{"formula": "underdense amorphous InGaZnO4 of density 4.75 g/cm³", "case": "O vacancy holding one H (charge -1; with two electrons trapped on metals)", "xc": "DFT-r2SCAN", "remark": "not checked against measurements; a learned potential made the glass; without the cell's charged background, about 0.2 eV higher per unit of positive charge; with the core hole its sign may differ; some sites may ionize in a larger cell; some sites aren't minima in HSE06; some sites include a lasting rearrangement of the glass; most sites are probably less stable than at charge +1", "initial-state O 1s binding-energy shift (averaged over the O within 4 Å of the defect, relative to the same atoms without it, mean over 24 sites) [eV]": -0.13, "initial-state O 1s binding-energy shift (averaged over the O within 4 Å of the defect, relative to the same atoms without it, lowest of 24 sites) [eV]": -0.39, "initial-state O 1s binding-energy shift (averaged over the O within 4 Å of the defect, relative to the same atoms without it, highest of 24 sites) [eV]": 0.17}
{"formula": "Mo(110), with half a layer of O in threefold hollows (2×1)", "case": "surface Mo atom (bonded to O and 9 Mo, and to N of the adsorbate; 1.1 Å below the adsorbate-free surface's top heavy atom) beside adsorbed atomic N, coverage 0.89 per nm²", "xc": "r²SCAN ΔSCF on r²SCAN+rVV10 geometries", "core-level Mo 3d5/2 binding energy (from the Fermi level, calibrated to one measured line) [eV]": 228.03, "core-level Mo 3d5/2 binding-energy shift (relative to the substrate's own line) [eV]": 0.14, "initial-state part of the Mo 3d5/2 shift (relative to the substrate's own line) [eV]": 0.20, "final-state (screening) part of the Mo 3d5/2 shift (relative to the substrate's own line) [eV]": -0.06}
{"formula": "F interstitial in a TiN(001)/monoclinic HfO2(010)/TiN(001) stack", "case": "2.3 Å inside the electrode from interface 1, 9.4×10¹³ per cm²", "xc": "LAK", "remark": "one site in one model; the defect moves or rebonds away from this site; only its sign was checked against measurements", "shift of the electron barrier (positive if the effective work function rises) [eV]": -0.01}
{"formula": "amorphous SiO2 with a surface OH density of 4.1 nm⁻²", "case": "N atom (in C6H14NSi; bonded to 2 C and Si; accepting an H bond from O) of the adsorbed product of the step O-H* + SiMe3(NC4H8) → O-SiMe2(NC4H8)* + CH4, coverage 0.69 per nm²", "xc": "PBEsol ΔSCF on r²SCAN+rVV10 geometries", "remark": "not checked against measurements; one small patch, and a learned potential made the glass; the surface is metastable, as it has a lower form; the product may have lower forms", "core-level N 1s binding-energy shift (relative to N bonded to 2 C and Si in gaseous SiMe3(NC4H8)) [eV]": 0.84}
{"formula": "gaseous ZrCl3(OSiH3)", "case": "name: trichloro(siloxo)zirconium", "xc": "binary-encounter-Bethe (BEB) theory on Hartree-Fock orbitals with an ωB97M-V threshold", "remark": "not checked against measurements; Hartree-Fock's electronic state may differ from DFT's", "peak total electron-impact ionization cross section [Å²]": 17.3, "electron energy at the peak of the ionization cross section [eV]": 74}
{"formula": "4H-CSi", "sg": "P63mc, #186", "case": "pair made of a missing Si atom and a F substitutional on C, in its lowest form at each charge", "xc": "DFT-HSE06", "remark": "it may have changed its form; not checked against measurements", "transition level above the valence band top at +2% biaxial strain in the (001) plane (0/-1) [eV]": 1.940}
{"formula": "(Mg, Ta)-codoped w-AlN with Mg on 16.7% and Ta on 8.33% of cation sites", "case": "(0001) film at -2% biaxial strain, one quasi-random Al36Mg8Ta4N48 cell, single domain", "xc": "r²SCAN+rVV10", "clamped-ion piezoelectric constant e33 [C/m²]": -0.56, "internal-strain part of the piezoelectric constant e33 [C/m²]": 1.91, "clamped-ion elastic constant C33 [GPa]": 465}
{"formula": "wurtzite GaN", "sg": "P63mc, #186", "case": "pair made of a missing N atom and a Zn substitutional on Ga, charge +2", "xc": "DFT-r2SCAN", "Bader charge of N (mean over 2 atoms 3.9 Å from the defect's centre) [e]": -1.60, "Bader charge of N (mean over 2 atoms 4.2 Å from the defect's centre) [e]": -1.59}
{"formula": "electron-induced loss of a singly charged fluorine cation from gas-phase CHF3 leaving neutral CHF2 and 2 free electrons", "xc": "PBE0-D3(BJ)//ωB97X-D3(BJ)", "thermochemical threshold energy at 0 K [eV]": 22.71}
{"formula": "dipolar dissociation (DD) channel e⁻ + NiCl2(OH2) → Cl⁻ + [NiCl(OH2)]⁺ + e⁻ (gas phase)", "xc": "B2GP-PLYP-D3(BJ)//ωB97X-D3(BJ)", "remark": "not checked against measurements", "thermochemical threshold energy at 0 K [eV]": 7.86}
{"formula": "Mo3Si", "sg": "Pm-3n, #223", "case": "neutral missing Si atom, removed Si referred to the pure element", "xc": "DFT-r2SCAN", "remark": "not checked against measurements", "formation energy [eV]": 3.72}
{"formula": "EtNH2 adsorbed on fluorinated monoclinic HfO2(-111), with 18.3 F per nm²", "case": "coverage 0.76 per nm², intact", "xc": "r²SCAN+rVV10", "remark": "the surface is metastable, as it has a lower form; a bond of the surface opens", "deformation energy of the surface [eV]": 0.69, "deformation energy of the adsorbate [eV]": 0.03, "interaction energy of the deformed adsorbate and surface [eV]": -2.44, "nonlocal dispersion term of the adsorption energy [eV]": -0.31}
{"formula": "SiZr", "sg": "Cmcm, #63", "case": "missing Si atom", "xc": "RPBE + dilute-defect thermodynamics", "remark": "not checked against measurements", "effective formation energy at low temperature (stoichiometric crystal) [eV]": 2.10}
{"formula": "As–I pair (neutral atoms, isolated)", "case": "lowest electronic state found, classical scattering by the repulsive part of the potential, by centre-of-mass energy", "xc": "scalar-relativistic LDA", "remark": "not checked against measurements", "momentum-transfer cross section (at 100 eV) [Å²]": 4.98, "momentum-transfer cross section (at 300 eV) [Å²]": 3.10, "momentum-transfer cross section (at 1000 eV) [Å²]": 1.72, "momentum-transfer cross section (at 3000 eV) [Å²]": 0.900}
{"formula": "amorphous indium gallium zinc oxide with an atomic ratio of In:Ga:Zn = 4:2:3", "case": "O atom (bonded to 1 In, 1 Ga and 2 Zn; 2.83 Å from the defect) at an O vacancy (charge +2; the missing O was bonded to 4 In; nearest metals In at 2.3 Å, In at 2.3 Å, In at 2.6 Å, In at 2.6 Å and In at 3.3 Å)", "xc": "DFT-r2SCAN", "remark": "such values missed their lab check; a learned potential made the glass", "quadrupole coupling C_Q of ¹⁷O [MHz]": -3.32, "field-gradient asymmetry η": 0.52}
{"formula": "Ti–Mo pair (neutral atoms, isolated)", "case": "lowest electronic state found, classical scattering by the repulsive part of the potential, Mo striking Ti at rest, by laboratory energy", "xc": "scalar-relativistic r²SCAN", "remark": "not checked against measurements", "nuclear stopping cross section (at 300 eV) [eV Å²]": 483, "nuclear stopping cross section (at 901 eV) [eV Å²]": 945, "nuclear stopping cross section (at 3005 eV) [eV Å²]": 1770, "nuclear stopping cross section (at 9014 eV) [eV Å²]": 2670}
{"formula": "*RuO2 → *RuO + *O on CO*-precovered Ru(0001), 3.9 CO* nm⁻²", "case": "1.02 nm² cell", "xc": "harmonic transition-state theory on r²SCAN+rVV10//rev-vdW-DF2", "remark": "the same calculation in rev-vdW-DF2 missed its lab check on clean surfaces' barriers; any barrier to entering the layer is left out", "log10 of the reaction probability per collision from the gas (300 °C, if the layer doesn't block it)": 0.0}
{"formula": "silicon (100)-(2×1) surface, dimer dangling bonds each saturated by one H", "case": "reaction Si-H* + Ru(EtCp)(dmpd) → Si-Ru(EtCp)* + Hdmpd (ligand exchange on a hydrogen-ended surface; dmpd = 2,4-dimethylpentadienyl), 1.18 nm² cell", "xc": "rev-vdW-DF2//r²SCAN+rVV10", "remark": "not checked against measurements", "activation barrier (from the adsorbed state) [eV]": 1.31, "transition-state energy (relative to the separated reactants) [eV]": 0.75, "reverse barrier (from the adsorbed products) [eV]": 1.32, "overall barrier (largest rise from any state to a later one, desorption included) [eV]": 1.50}
{"formula": "Si-site As at the (101) twin boundary in NiSi (MnP structure type)", "case": "one solute atom per 1.01 nm²", "xc": "RPBE", "remark": "not checked against measurements", "segregation energy from a substitutional site in bulk NiSi (negative if bound) (most stable site) [eV]": -0.25}
{"formula": "amorphous indium gallium zinc oxide with an atomic ratio of In:Ga:Zn = 5:1:3", "case": "O atom (bonded to 2 In, 1 Ga and 1 Zn; 3.74 Å from the defect) at an O vacancy holding one H (charge +1; as H on metal; the missing O was bonded to 3 In and 1 Zn; nearest metals Zn at 1.8 Å, In at 2.2 Å, In at 2.3 Å, In at 2.5 Å and In at 3.6 Å)", "xc": "DFT-r2SCAN", "remark": "such values missed their lab check; a learned potential made the glass", "quadrupole coupling C_Q of ¹⁷O [MHz]": -1.39, "field-gradient asymmetry η": 0.85}
{"formula": "a Si dangling bond (backed by three Si) near the interface of Si2N2O on Si(001)", "case": "1.0 Å into the Si from interface 2, total charge 0, reaction: Si-H + H′2 → Si-H′ + HH′", "xc": "HISS", "remark": "one path at one site in one model; the same calculation in HSE06 missed its lab check", "forward barrier [eV]": 2.05, "reverse barrier [eV]": 2.05, "reaction energy (final less initial state) [eV]": 0.00}
{"formula": "non-crystalline Al2O3 carrying 7.2 fluorine atoms per nm² of surface", "case": "C atom (bonded to 2 H, O and C) of intact adsorbed EtOH, coverage 0.90 per nm²", "xc": "PBEsol ΔSCF on r²SCAN+rVV10 geometries", "remark": "not checked against measurements; one small patch, and a learned potential made the glass; the surface is metastable, as it has a lower form", "core-level C 1s binding-energy shift (relative to C bonded to 2 H, O and C in gaseous EtOH) [eV]": 1.11}
{"formula": "Ir(111) with 3.9×10¹⁴ cm⁻² O adsorbed on the terrace", "case": "etch step *IrO2 + *O → IrO3(g) (the Ir is an adatom, and takes O from the terrace), 1.02 nm² cell", "xc": "r²SCAN+rVV10", "remark": "not checked against measurements; a higher saddle may lie on the way; its electronic state is in doubt", "activation barrier [eV]": 1.11, "reverse barrier (from the adsorbed products) [eV]": 0.18}
{"formula": "amorphous In-Ga-Zn oxide (In:Ga:Zn = 1:2:1)", "case": "O atom (neighbours Ga at 1.82 Å (which has 4 O), In at 2.21 Å (4 O), In at 2.24 Å (6 O); 4.9 Å from the defect) at an O vacancy holding one H (charge 0; as H on metal; the missing O was bonded to 1 In and 2 Ga; nearest metals Ga at 1.9 Å, Ga at 1.9 Å, Zn at 3.0 Å, Ga at 3.1 Å and Ga at 3.2 Å)", "xc": "LAK on r²SCAN geometries", "remark": "a learned potential made the glass; this form is never the stable one in HSE06", "net s spin on the atom (in its PAW sphere) [electrons]": 0.007, "net p spin on the atom (in its PAW sphere) [electrons]": 0.050}